DFT results

MnNi5 [Cmmm, orthorhombic]
functional: PBEsol+DMFT
largest lasting moment of a d shell in the paramagnet: 3.371 μB
largest instantaneous moment of a d shell: 3.568 μB

Al4Fe2IrRh [P4/mmm, tetragonal], using the Ti4Fe2IrRh cell parameters
functional: PBEsol+DMFT
largest lasting moment of a d shell in the paramagnet: 0.744 μB
largest instantaneous moment of a d shell: 1.795 μB
mass enhancement of the quasiparticles: 1.686

L12 TaCo3 [Pm-3m], +2.25% shear strain between [001] and [110]
functional: PBEsol+DMFT
largest lasting moment of a d shell in the paramagnet: 0.211 μB
largest instantaneous moment of a d shell: 1.439 μB
mass enhancement of the quasiparticles: 1.483

Co6Ag [C2/m, monoclinic]
functional: PBEsol+DMFT
largest lasting moment of a d shell in the paramagnet: 1.132 μB
largest instantaneous moment of a d shell: 1.715 μB
mass enhancement of the quasiparticles: 2.828

Mn2Co2Al7 [C2/m, monoclinic]
functional: PBEsol+DMFT
largest lasting moment of a d shell in the paramagnet: 1.643 μB
largest instantaneous moment of a d shell: 2.430 μB

Fe5Ge [P4/mmm, tetragonal]
functional: PBEsol+DMFT
largest lasting moment of a d shell in the paramagnet: 2.203 μB
largest instantaneous moment of a d shell: 2.557 μB

CrTiSiC3 [P3m1, trigonal]
functional: PBEsol+DMFT
largest lasting moment of a d shell in the paramagnet: 1.360 μB
largest instantaneous moment of a d shell: 2.224 μB

PbRhO3 [P63/mmc]
functional: PBEsol+DMFT
largest lasting moment of a d shell in the paramagnet: 0.208 μB
largest instantaneous moment of a d shell: 1.360 μB
mass enhancement of the quasiparticles: 1.173

FeAl [Pm-3m]
functional: PBEsol+DMFT
largest lasting moment of a d shell in the paramagnet: 0.572 μB
largest instantaneous moment of a d shell: 1.729 μB
mass enhancement of the quasiparticles: 1.708

RuPt2AgCu4 [R-3m, rhombohedral], +0.5% isotropic strain within the (11-20) plane
functional: PBEsol+DMFT
largest lasting moment of a d shell in the paramagnet: 0.795 μB
largest instantaneous moment of a d shell: 1.675 μB
mass enhancement of the quasiparticles: 1.407

BaEr2CoO5 [Immm, orthorhombic]
functional: PBEsol+DMFT
largest lasting moment of a d shell in the paramagnet: 2.786 μB
largest instantaneous moment of a d shell: 2.834 μB

Fe2PdAl2B2 [Cmmm, orthorhombic], -1.6% isotropic strain within the (001) plane
functional: PBEsol+DMFT
largest lasting moment of a d shell in the paramagnet: 0.671 μB
largest instantaneous moment of a d shell: 1.767 μB
mass enhancement of the quasiparticles: 2.053